DFT results

When rhombohedral CsUF6 (space group R-3, #148) is calculated with PBEsol+U, the net magnetic moment μ is 0.12 Bohr magnetons per atom. When Mn2AlB2 MAB phase (space group Cmmm, #65) (+2.4% biaxial strain in the (100) plane, other dimensions held) is calculated with r2SCAN, the net magnetic moment μ is 0.20 Bohr magnetons per atom. We ran rev-vdW-DF2 on monoclinic C4Br2F6Te (space group C2/c, #15) (at 6 GPa) and found that its effective mass of electrons is 2.80 m_0. We ran PBEsol on trigonal NbCrSi3C5 (space group P3m1, #156) and found that its ρ is 4.338 g/cm3, its average nearest-neighbour interatomic distance is 1.906 Å, its a-axis lattice constant is 3.114 Å, its lattice parameter c is 13.18 Å and its average distance from the Cr site to its 4 nearest neighbors is 1.906 Å. We ran r2SCAN+rVV10 on monoclinic NiPdSn2S6 (space group Cm, #8) and found that its heat of formation is -0.45 eV/atom. We ran evGW0@r2SCAN on tetragonal Na2BrI (space group P4/mmm, #123) and found that its calculated direct gap E_g,dir is 6.712 eV. When monoclinic Ga4TeSe3 (space group Cm, #8) (+2.4% uniaxial strain along [010]) is calculated with r2SCAN+D3(BJ), the a-axis lattice constant is 13.19 Å, the unit cell dimension b is 7.851 Å, the lattice parameter c is 9.168 Å, the ρ is 5.049 g/cm3, the average nearest-neighbour interatomic distance is 2.469 Å and the shortest bond length from Te to its first coordination sphere is 2.622 Å. We ran BEEF-vdW on Mg3Cd2ZnS6 (space group P-4m2) and found that its lowest zone-center optical phonon frequency (negative if imaginary) is 41.10 cm⁻¹. When rhombohedral Ge7S6Se (space group R-3, #148) is calculated with PBEsol, the heat of formation is -0.26 eV/atom. When rhombohedral Pd3Si4 (space group R-3m, #166) (+2.4% biaxial strain in the (0001) plane, other dimensions held) is calculated with r2SCAN, the calculated VBM–CBM gap is 0.00 eV. When hexagonal TaCoIr (space group P63/mmc, #194) is calculated with HSE06, the calculated VBM–CBM gap is 0.00 eV. We ran HSE06 on orthorhombic IrCo3Ni (space group Imm2, #44) (+2% biaxial strain in the (010) plane, other dimensions held) and found that its DOS within ~0.4 eV of E_F is 0.410 states/eV per atom and its largest on-site spin moment is 2.212 Bohr magnetons. When hexagonal Zr3Mo3Ge2Si (space group P-62m, #189) is calculated with r2SCAN+rVV10, the DOS within ~0.2 eV of E_F is 1.019 states/eV per atom. We ran r2SCAN on cubic Y2Ir6B (space group Fm-3m, #225) (-1% biaxial strain in the (001) plane) and found that its DOS within ~0.2 eV of E_F is 0.422 states/eV per atom, its E_strained − E_unstrained is 3.976 meV atom⁻¹ and its average of the two in-plane principal stresses (tension taken as positive) is -4.263 GPa. When rhombohedral GeSi7C2 (space group R3m, #160) (-1.5% biaxial strain in the (11-20) plane) is calculated with r2SCAN, the strain along the (11-20) plane normal is 0.901 %. When orthorhombic CSe2 (space group Pna21, #33) is calculated with evGW0@r2SCAN, the calculated VBM–CBM gap is 4.44 eV.